First-principles data

## RbMgBiBr6 (P312, trigonal)
AM05 results
remark: doubtful: it relaxed to a cell whose proportions differ from the given one's by over 8%
mean electron effective mass: 0.97 electron masses

## Ge5Si7 (P3m1, trigonal)
DFT-r2SCAN results
mean electron effective mass: 0.27 electron masses

## RbCuSe (I4/mmm, tetragonal)
AK13 results
mean electron effective mass: 1.52 electron masses

## Mg2BiSbO6 (R-3, rhombohedral)
DFT-r2SCAN results
mean electron effective mass: 0.79 electron masses

## RbAu3S2 (P-3m1)
DFT-r2SCAN results
remark: doubtful: two programs disagree under PBEsol
mean electron effective mass: 0.37 electron masses

## HgMg2SSe2 (P3m1)
DFT-r2SCAN results
mean electron effective mass: 0.14 electron masses

## Na2ZnGeSe4 (Pc)
DFT-PBEsol results
mean electron effective mass: 0.23 electron masses

## ordered In0.5Al0.25Ga0.25Te0.5Se0.5 (P1, triclinic)
DFT-r2SCAN results
mean electron effective mass: 0.31 electron masses

## BaSb2O6 (barium antimonate) (C2/m, monoclinic)
DFT-PBEsol results
mean electron effective mass: 0.43 electron masses

## K2Na2GeO4 (C2/m, monoclinic)
TASK results
mean electron effective mass: 0.50 electron masses

## Ca2PdSe (R-3m)
LMBJ results
mean electron effective mass: 0.14 electron masses

## MgSiO3 (magnesium metasilicate) (C2/m, monoclinic)
AM05 results
mean electron effective mass: 0.44 electron masses

## ordered K0.5Na0.5SrBr3 (R3, rhombohedral)
DFT-r2SCAN results
mean electron effective mass: 0.37 electron masses

## BeMg4Se3Te2 (Imm2)
DFT-PBEsol results
mean electron effective mass: 0.20 electron masses

## Na2CdSiS2Se2 (Fmm2)
DFT-r2SCAN results
mean electron effective mass: 0.24 electron masses

## PNO2F6 (Cmmm)
DFT (LDA) results
remark: doubtful
mean electron effective mass: 5.76 electron masses

## Cd2HgSSe2 (P3m1, trigonal)
HSE03 results
mean electron effective mass: 0.07 electron masses

## Mg2ZnS2Se (Cmc2_1, orthorhombic)
DFT-PBEsol results
mean electron effective mass: 0.20 electron masses

## SrYNO (P4/mmm, tetragonal)
DFT-PBEsol results
remark: doubtful
mean electron effective mass: 0.21 electron masses

## Cs2NaTaTe4 (I-42m)
DFT-r2SCAN results
mean electron effective mass: 0.73 electron masses

## PbGe3O8 (Cmmm, orthorhombic)
HLE17 results
mean electron effective mass: 0.16 electron masses

## CaMgSe2 (R3m)
DFT-r2SCAN results
mean electron effective mass: 0.80 electron masses

## Cs2PdTe2 (Immm)
mBEEF results
mean electron effective mass: 0.67 electron masses

## ordered Rb0.5Cs0.5AgAuP (C2, monoclinic)
AM05 results
mean electron effective mass: 0.21 electron masses